CCSD(T)//ωB97X-D3(BJ) run on gas-phase dissociation V(vinyl)Cl3 → VCl3 + C2H3 (remark: not checked against measurements; some of this molecule's thresholds have a large triples correction) finished: bond dissociation energy at 0 K = 2.32 eV
ωB97M-V//ωB97X-D3(BJ) run on gas-phase dissociation Ta(NtBu)F3 → Ta(NtBu)F2 + F (remark: not checked against measurements) finished: bond dissociation energy at 0 K = 6.48 eV
ωB97M-V//ωB97X-D3(BJ) run on the gas-phase dissociation CBrI2 → CBrI + I (remark: not checked against measurements) finished: bond dissociation energy at 0 K = 1.77 eV
B2GP-PLYP-D3(BJ)//ωB97X-D3(BJ) run on gas-phase dissociation HfMeCl → HfMe + Cl (remark: not checked against measurements) finished: bond dissociation energy at 0 K = 5.21 eV
r2SCAN-D4//ωB97X-D3(BJ) run on splitting of a free AsHBr molecule into neutral AsH and Br fragments (remark: not checked against measurements) finished: bond dissociation energy at 0 K = 2.71 eV
r2SCAN-D4//ωB97X-D3(BJ) run on gas-phase dissociation SiMe2(NiPr2) → SiMe2 + NiPr2 (remark: not checked against measurements) finished: bond dissociation energy at 0 K = 2.83 eV
ωB97M-V//ωB97X-D3(BJ) run on splitting of a free TaOBr2 molecule into neutral TaBr2 and O fragments (remark: not checked against measurements; a ground state's spin is unsure) finished: bond dissociation energy at 0 K = 8.06 eV
PBE0-D3(BJ)//ωB97X-D3(BJ) run on the gas-phase dissociation Fe(CO)4(OH2) → Fe(CO)3(OH2) + CO (remark: not checked against measurements; the double hybrid and the other functionals disagree) finished: bond dissociation energy at 0 K = 0.97 eV
ωB97M-V//ωB97X-D3(BJ) run on gas-phase OsO homolysis to Os and O (remark: not checked against measurements; a ground state's spin is unsure; spin-contaminated; lacks the spin-orbit correction) finished: bond dissociation energy at 0 K = 4.74 eV
ωB97M-V//ωB97X-D3(BJ) run on the gas-phase dissociation SiH2(NH2) → SiH(NH2) + H (remark: not checked against measurements) finished: bond dissociation energy at 0 K = 2.05 eV
PBE0-D3(BJ)//ωB97X-D3(BJ) run on cleavage of the Si2H5–SiH3 bond in gas-phase Si3H8 (remark: not checked against measurements) finished: bond dissociation energy at 0 K = 3.11 eV
PBE0-D3(BJ)//ωB97X-D3(BJ) run on cleavage of the RhCl(PF3)–PF3 bond in gas-phase RhCl(PF3)2 (remark: not checked against measurements; a ground state's spin is unsure) finished: bond dissociation energy at 0 K = 1.99 eV
ωB97M-V//ωB97X-D3(BJ) run on gas-phase dissociation Zr(CH2Ph)Cl3 → Zr(CH2Ph)Cl2 + Cl (remark: not checked against measurements) finished: bond dissociation energy at 0 K = 4.77 eV
CCSD(T)//ωB97X-D3(BJ) run on gas-phase dissociation GaMe(SMe) → GaMe + SMe (remark: not checked against measurements) finished: bond dissociation energy at 0 K = 1.79 eV
PBE0-D3(BJ)//ωB97X-D3(BJ) run on the gas-phase dissociation CClBr → CBr + Cl (remark: not checked against measurements) finished: bond dissociation energy at 0 K = 3.43 eV
r2SCAN-D4//ωB97X-D3(BJ) run on gas-phase dissociation Sb(NMe2) → Sb + NMe2 (remark: not checked against measurements; a ground state's spin is unsure) finished: bond dissociation energy at 0 K = 1.78 eV